DFT results

Experiment gives unstrained HgS (metacinnabar (α', cubic), F-43m) a density of 7.7 g/cm³.
Task: estimate the r2SCAN result for beta-mercury sulfide [F-43m, #216] ((001)-plane biaxial strain: +1.5%).
Answer: density 7.338 g/cm³, mean distance to the nearest neighbour 2.577 Å, shortest distance from Hg to its first shell of neighbours 2.577 Å, longest distance from Hg to its first shell of neighbours 2.577 Å and strain normal to the (001) plane -2.386 %

Q: What does r2SCAN give for Si3Se4 [C2/m, #12]?
A: The density is 4.494 g/cm³, the mean distance to the nearest neighbour is 2.547 Å, the lattice constant a is 14.26 Å, the lattice constant b is 3.623 Å, the lattice constant c is 6.390 Å and the β of the conventional cell is 116.4 °.

Task: estimate the r2SCAN result for KPbTa2O6 [Fm-3m].
Answer: density 8.963 g/cm³, mean distance to the nearest neighbour 2.179 Å, lattice constant a 8.051 Å and mean distance from the Pb site to its 12 nearest neighbours 2.846 Å

Task: estimate the r2SCAN result for HfPd9Ga2 [P4/mmm, #123].
Answer: density 11.72 g/cm³, mean distance to the nearest neighbour 2.736 Å, lattice constant a 3.944 Å, lattice constant c 11.62 Å and mean distance from the Ga site to its 12 nearest neighbours 2.762 Å

Task: estimate the r2SCAN result for Pt2NiSn [P4/mmm, #123].
Answer: density 15.50 g/cm³, mean distance to the nearest neighbour 2.776 Å, lattice constant a 3.945 Å, lattice constant c 3.906 Å and mean distance from the Sn site to its 12 nearest neighbours 2.780 Å

Q: What does r2SCAN give for Cd3SeTe2 [P-3m1, #164]?
A: The density is 7.035 g/cm³, the mean distance to the nearest neighbour is 2.956 Å, the lattice constant a is 4.197 Å, the lattice constant c is 10.39 Å and the mean distance from the Cd site to its 6 nearest neighbours is 2.979 Å.

Q: What does r2SCAN give for Ba2Cu6In [P-3m1]?
A: The density is 6.965 g/cm³, the mean distance to the nearest neighbour is 2.723 Å, the lattice constant a is 5.990 Å, the lattice constant c is 5.914 Å and the mean distance from the Cu site to its 5 nearest neighbours is 2.628 Å.

Task: estimate the PBEsol result for SmNiSi [I41md, #109].
Answer: density 7.075 g/cm³, mean distance to the nearest neighbour 2.530 Å, lattice constant a 4.048 Å, lattice constant c 13.59 Å and mean distance from the Sm site to its 12 nearest neighbours 3.064 Å

Q: What does r2SCAN give for MnW3Co8 [P-4m2, #115]?
A: The density is 12.25 g/cm³, the mean distance to the nearest neighbour is 2.461 Å, the lattice constant a is 4.691 Å, the lattice constant c is 6.638 Å and the mean distance from the Mn site to its 16 nearest neighbours is 2.781 Å.

Task: estimate the PBEsol result for BaLi4Y4 [I4/mmm, #139].
Answer: density 3.295 g/cm³, mean distance to the nearest neighbour 3.034 Å, lattice constant a 9.789 Å, lattice constant c 5.476 Å and mean distance from the Li site to its 12 nearest neighbours 3.407 Å

Q: What does PBEsol give for Mg3Y3PtCoAl [P-6, #174]?
A: The density is 5.426 g/cm³, the mean distance to the nearest neighbour is 2.784 Å, the lattice constant a is 7.564 Å, the lattice constant c is 3.833 Å and the mean distance from the Co site to its 6 nearest neighbours is 2.640 Å.

Task: estimate the r2SCAN result for ordered Mg0.2Cd0.4Zn0.4O [C2221, #20].
Answer: density 5.651 g/cm³, mean distance to the nearest neighbour 2.017 Å, lattice constant a 4.781 Å, lattice constant b 23.62 Å and lattice constant c 4.786 Å

Q: What does PBEsol give for ordered Mg0.5Cd0.5In2Se4 [R3m, #160]?
A: The density is 5.595 g/cm³, the mean distance to the nearest neighbour is 2.636 Å, the lattice constant a is 8.031 Å, the lattice constant c is 19.57 Å and the mean distance from the Cd site to its 6 nearest neighbours is 2.755 Å.

As measured, BiMnO3 (perovskite) has a density of 8.43 g/cm³ (from unit-cell volume).
Task: estimate the PBEsol result for BiMnO3 (bismuth manganite) [R3, #146] (remark: not the ground state).
Answer: density 8.721 g/cm³, mean distance to the nearest neighbour 2.012 Å, lattice constant a 5.525 Å, lattice constant c 13.48 Å and mean distance from the Mn site to its 6 nearest neighbours 2.002 Å

Task: estimate the PBEsol result for LiTlTe2 [I-42d].
Answer: density 5.808 g/cm³, mean distance to the nearest neighbour 2.759 Å, lattice constant a 6.436 Å, lattice constant c 12.88 Å and mean distance from the Li site to its 4 nearest neighbours 2.729 Å

Q: What does PBEsol give for Fe3Pt2Pd5 [P4/mmm, #123]?
A: The density is 13.07 g/cm³, the mean distance to the nearest neighbour is 2.635 Å, the lattice constant a is 2.696 Å, the lattice constant c is 19.04 Å and the mean distance from the Pd site to its 12 nearest neighbours is 2.696 Å.

Q: What does r2SCAN give for La2Ir3CuGa4 [P-4m2, #115]?
A: The density is 10.55 g/cm³, the mean distance to the nearest neighbour is 2.657 Å, the lattice constant a is 4.245 Å, the lattice constant c is 10.46 Å and the mean distance from the Ga site to its first shell of neighbours is 2.517 Å.

Task: estimate the r2SCAN result for Fe4CoBi4 [I4/m, #87].
Answer: density 9.976 g/cm³, mean distance to the nearest neighbour 2.601 Å, lattice constant a 9.678 Å, lattice constant c 3.975 Å and mean distance from the Bi site to its 6 nearest neighbours 2.852 Å

Q: What does r2SCAN give for W2Cu5Pt7Pd2 [I-42m, #121]?
A: The density is 16.51 g/cm³, the mean distance to the nearest neighbour is 2.686 Å, the lattice constant a is 5.433 Å, the lattice constant c is 15.43 Å and the mean distance from the Pd site to its 12 nearest neighbours is 2.717 Å.

Task: estimate the PBEsol result for BaGd2Se3 [P-3m1] (remark: not the ground state).
Answer: density 7.093 g/cm³, mean distance to the nearest neighbour 2.953 Å, lattice constant a 4.190 Å, lattice constant c 10.60 Å and mean distance from the Gd site to its 6 nearest neighbours 2.906 Å

Q: What does HSE06 give for Rb4AuI2Cl [Cmmm, #65]?
A: The density is 3.656 g/cm³ and the mean distance to the nearest neighbour is 3.554 Å.

Q: What does rVV10 give for TiReSTe3 [P3m1, #156]?
A: The density is 6.985 g/cm³, the mean distance to the nearest neighbour is 2.649 Å, the lattice constant a is 3.735 Å, the lattice constant c is 12.77 Å and the mean distance from the Re site to its 3 nearest neighbours is 2.349 Å.

Task: estimate the PBEsol result for PdNi3 [Imm2] (spins alternating (100) planes).
Answer: density 10.17 g/cm³ and mean distance to the nearest neighbour 2.473 Å

Task: estimate the HSE06 result for Ca2CdSeO6 [Fm-3m, #225].
Answer: density 4.989 g/cm³, mean distance to the nearest neighbour 2.015 Å, lattice constant a 7.880 Å and mean distance from the Ca site to its 12 nearest neighbours 2.793 Å

Task: estimate the r2SCAN result for Ca5O4Se [C2/m, #12].
Answer: density 3.378 g/cm³, mean distance to the nearest neighbour 2.406 Å, lattice constant a 11.49 Å, lattice constant b 3.511 Å, lattice constant c 9.313 Å and β of the conventional cell 116.0 °

Q: What does PBEsol give for Ba2SrFeS6 [I4/m, #87]?
A: The density is 4.172 g/cm³, the mean distance to the nearest neighbour is 2.491 Å, the lattice constant a is 6.945 Å, the lattice constant c is 10.08 Å and the mean distance from the S site to its first shell of neighbours is 2.243 Å.

Q: What does PBEsol give for Mn2RuInN [P4/mmm]?
A: The density is 9.385 g/cm³, the mean distance to the nearest neighbour is 2.101 Å, the lattice constant a is 3.831 Å, the lattice constant c is 4.096 Å and the mean distance from the Ru site to its 2 nearest neighbours is 2.048 Å.

Experimentally, SiTe2 (CdI2 type, P-3m1) has a density of 4.39 g/cm³ (pycnometry).
Q: What does r2SCAN+rVV10 give for SiTe2 (silicon ditelluride) [P63/mmc, #194]?
A: The density is 5.994 g/cm³, the mean distance to the nearest neighbour is 2.837 Å, the lattice constant a is 3.873 Å, the lattice constant c is 12.08 Å and the shortest distance from Si to another atom is 2.837 Å.

Task: estimate the r2SCAN+rVV10 result for CrGaSe3 [P21/m] (no spin).
Answer: density 5.775 g/cm³ and mean distance to the nearest neighbour 2.340 Å

In the lab, Ca3N2 (cubic, Ia-3) shows a density of 2.54 g/cm³.
Task: estimate the PBEsol result for Ca3N2 (calcium nitride) [P63/mmc, #194].
Answer: density 2.638 g/cm³, mean distance to the nearest neighbour 2.362 Å, lattice constant a 3.957 Å, lattice constant c 13.77 Å and mean distance from the Ca site to its first shell of neighbours 2.431 Å

Task: estimate the r2SCAN+D3(BJ) result for SbAs3Se2Te4 [Pm, #6].
Answer: density 6.110 g/cm³, mean distance to the nearest neighbour 2.806 Å, lattice constant a 6.955 Å, lattice constant b 4.009 Å, lattice constant c 10.16 Å and β of the conventional cell 103.2 °

Task: estimate the HSE06 result for Cd4ZnHgSe6 [P1].
Answer: density 5.870 g/cm³, mean distance to the nearest neighbour 2.582 Å, lattice constant a 7.439 Å, lattice constant b 7.444 Å, lattice constant c 7.440 Å and mean distance from the Se site to its 4 nearest neighbours 2.633 Å